[PBEsol + harmonic transition-state theory on rescaled r2SCAN geometries and vibrations] palladium silicide [#189], O interstitial migration, parallel to [001] (fastest direction), O₂ pressure of 1 bar, dilute-solution approximation, ignoring compound precipitation (remark: not checked against measurements; one saddle of the network is mostly a move of host atoms, with an assumed prefactor; reaching this path from the most stable site may cost more): log10 permeability in atoms/(m·s) at 100 °C = 6.0, log10 permeability in atoms/(m·s) at 400 °C = 11.4, log10 permeability in atoms/(m·s) at 800 °C = 14.0
[r2SCAN-D4//ωB97X-D3(BJ)] gaseous PdH(acac), name: (acetylacetonato)hydridopalladium (remark: not checked against measurements): vertical ionization energy = 8.28 eV, adiabatic IE with rearrangement upon ionization = 7.01 eV, electron affinity (vertical) = 1.28 eV, adiabatic electron affinity = 1.60 eV, first VDE of the corresponding monoanion = 2.19 eV
[DFT-PBEsol] monoclinic hafnium oxide [#14], Co interstitial migration, path: the lowest for long-range travel along one line, charge +2 (remark: a change of spin could lower the barrier; a rival form or path lies close; the supercell may bias an open shell's anisotropy; not checked against measurements): rate of change of the diffusion barrier with equibiaxial tensile strain in the (001) plane = -77 meV/%, slope of the hopping barrier versus tensile strain for uniaxial loading along [100] = -14 meV/%
[HSE06-D3//r2SCAN+rVV10] Ta(NMe2)5 adsorbed on hydroxylated monoclinic ZrO2(-111), with 4.5 bridging OH per nm², coverage 0.75 per nm², intact (remark: not checked against measurements; at best metastable, as a reacted form is lower in r2SCAN+rVV10; a bond of the surface opens): energy of adsorption, negative when adsorption is favorable = -1.79 eV
[r2SCAN on r2SCAN+rVV10 geometries] clean AlN(101̄0), F atom (bonded to W; F-W 1.82 Å; one of 2 alike) of intact adsorbed WF6, surface coverage 1.08 nm⁻² (remark: partly dissociated, with a bond stretched by over 18%; at best metastable, as a reacted form is lower): ground-state Bader charge of F = -0.55 e
[HSE06-D3(BJ)//r2SCAN+rVV10] amorphous Al₂O₃ with 7.2×10¹⁴ OH/cm², reaction benzotriazole → C6H4N3* + H* (by N-H scission), supercell area of 1.11 nm² (remark: not checked against measurements; one patch of a glass that a learned potential made; other bonds change too; the slab has a lower form): reaction energy from the separated reactants to the adsorbed products = -1.12 eV
[r2SCAN+rVV10//rev-vdW-DF2] the reaction SiHCl3* → SiCl3* + H* on Co(0001) (remark: the same calculation in rev-vdW-DF2 missed its lab check; the path may rise further; it probably has a faster way to split; only an estimate, as no saddle converged; further bonds break past the saddle): barrier height from the adsorbed reactant to the transition state = 0.35 eV, E_a,app (from the gas-phase reactant) = -0.17 eV
[r2SCAN-D4/SMD//B3LYP-D4] splitting of the silicon–nitrogen bond of Si(OH)₂-NH in the Si(OH)₂NH(SiH₂NH)₃ ring, a molecular model of silicon nitride, on reaction with HF₂⁻ in water, 3 extra explicit H2O, [etchant] = 1 M, associative pathway (remark: this method missed its lab check; the change with temperature is unreliable; ωB97M-V's Si-N barriers are far below those from measured etch rates): decadic logarithm of the Eyring–Polanyi rate per bond in s⁻¹ at 80 °C with etchant at 1 mol dm⁻³ = 5.2